Calculated properties

Crystal & Symmetry & Theory & Result \\
\hline
Ba$_2$Ir$_3$PtSn$_4$ & P-4m2 & DFT (r2SCAN) & first-neighbor distance r(Ir–Sn) 2.69 Å; first-neighbor distance r(Pt–Sn) 2.69 Å; first-neighbor distance r(Ba–Ir) 3.52 Å \\
ThSi2-type PuSi$_2$ & - & DFT (r2SCAN) & smallest silicon–silicon separation d$_{min}$ 2.32 Å; first-neighbor distance r(Pu–Si) 3.08 Å \\
GdYbRh2B2N2 & P4mm & DFT (r2SCAN) & first-neighbor distance r(B–N) 1.44 Å; first-neighbor distance r(Rh–B) 2.19 Å; first-neighbor distance r(Yb–N) 2.30 Å; first-neighbor distance r(Gd–N) 2.32 Å \\
NaAg(NO$_3$)$_2$ & C2/c & DFT (r2SCAN) & first-neighbor distance r(N–O) 1.25 Å; first-neighbor distance r(Na–O) 2.35 Å; first-neighbor distance r(Ag–O) 2.41 Å \\
ZrIn$_6$ & Fm-3m & DFT (r2SCAN) & first-neighbor distance r(Zr–In) 3.14 Å \\
Ca4Pd3Cu & Pmm2 & DFT (r2SCAN) & first-neighbor distance r(Pd–Cu) 2.56 Å; smallest palladium–palladium separation d$_{min}$ 2.76 Å; first-neighbor distance r(Ca–Pd) 2.99 Å \\
HfCrAl$_6$ & P4/mmm & DFT (r2SCAN) & smallest aluminum–aluminum separation d$_{min}$ 2.75 Å; first-neighbor distance r(Cr–Al) 2.75 Å; first-neighbor distance r(Hf–Al) 2.82 Å \\
K$_2$CaCdBi$_2$ & Ibam & r²SCAN+rVV10 & first-neighbor distance r(Cd–Bi) 3.06 Å; first-neighbor distance r(Ca–Bi) 3.16 Å; first-neighbor distance r(K–Bi) 3.54 Å \\
PtCuAl$_2$ & Fm-3m & DFT (r2SCAN) & first-neighbor distance r(Cu–Al) 2.61 Å; first-neighbor distance r(Pt–Al) 2.61 Å \\
DyFeB4 & Pbam & DFT (r2SCAN) & smallest boron–boron separation d$_{min}$ 1.70 Å; first-neighbor distance r(Fe–B) 2.24 Å; first-neighbor distance r(Dy–B) 2.58 Å \\
MgAgIn2 & I4/mmm & DFT (r2SCAN) & first-neighbor distance r(Ag–In) 2.93 Å; first-neighbor distance r(Mg–Ag) 2.95 Å; smallest indium–indium separation d$_{min}$ 3.13 Å \\
CaYIr & F-43m & DFT (r2SCAN) & first-neighbor distance r(Ca–Ir) 2.94 Å; first-neighbor distance r(Y–Ir) 2.94 Å \\